crystal; symmetry; case; theory; remark; net magnetic moment μ [Bohr magnetons per atom]
K2MnCl4Br2; #139; (101) surface, 22.6 Å thick layer; vdW-DF-C09; -; 0.33
Cs2KCrBr6; #225; (110) surface, 7.9 Å thick layer; DFT-PBEsol; -; 0.30
VPtS2Se2; #12; 2D sheet, 2-layer slab; rVV10; -; 0.18
LaFe2Si; R-3m; -; optPBE-vdW; -; 0.66
FeCo2Pt3Ni2; #99; (110) surface, 5.7 Å thick layer; DFT-r2SCAN; -; 1.27
Hf2Fe3Sn; #194; -; r²SCAN+SOC; -; 0.76
Nb2Mn3Al; #194; -; DFT-PBEsol; -; 0.30
NbCrS5; P21/m; sheet, 2 layers; DFT-HSE06; -; 0.41
H2MnOCl2; Pnma; (100) surface, 8.9 Å film; HSE12; -; 0.83
K2RuCl4Br2; #139; -; DFT-r2SCAN; -; 0.22
Y3NpSb4; #221; -; PBEsol+SOC; -; 0.44
rock-salt TmAs; #225; (110) surface, 6.1 Å thick layer; DFT-PBEsol; -; 0.77
Ru2CoNi2Al3; R3m; -; DFT-HSE06; -; 0.47
MnAg3Se4; #121; (100) surface, 14.6 Å thick layer; DFT-r2SCAN; -; 0.27
VSn2O6; #12; -; DFT-r2SCAN; -; 0.11
Mg2NiCoSb2; #72; -; DFT-r2SCAN; -; 0.24
Mn6CoGe; C2/m; -; DFT-PBEsol; -; 1.04
Co4Pd; R-3m; (11-20) surface, 5.1 Å film; HSEsol; doubtful: the cells may be in different spin or electronic states, so their differences needn't come from the stated change; 1.70
MnFe3Co; -; slab model of the (010) surface, ≈8-Å-thick layer, indices in the ordered crystal's lattice basis; DFT-r2SCAN; -; 2.72
Mn3B4; Immm; (100) surface, 4.4 Å film; DFT-PBEsol; doubtful; 0.82
CoCu3Al; #107; -; DFT (LDA); -; 0.29
Ti2PtAl3; #194; (10-10) surface, 4.5 Å thick layer; DFT-r2SCAN; -; 0.37
Mn2Ta2O7; #12; (010) surface, 8.9 Å thick layer; HSE12s; not the ground state; 0.91
Sr2RuCuO6; #87; (100) surface, 7.9 Å thick layer; DFT-HSE06; -; 0.17
V2Sn3Te10; #12; -; BLYP; -; 0.13
FrVTe2; #15; (001) surface, 8.5 Å thick layer; DFT-HSE06; -; 0.50
Co6PdNi; #156; (11-20) surface, 3.8 Å thick layer; HSEsol; doubtful: the run may have ended in a false, metastable or unconverged electronic or spin state; 1.75
NdZnAsO; #129; (100) surface, 4.0 Å thick layer; PBEsol+SOC; -; 0.77
Ir2CoPt; #160; -; HISS; -; 0.66
CrAsTe; #198; (001) surface, 6.3 Å thick layer; DFT-r2SCAN; -; 1.00
MnFe2Ni; #99; (110) surface, 3.4 Å thick layer; DFT-r2SCAN; -; 2.69
TaVSn2Se8; #2; -; r²SCAN+D3(BJ); -; 0.15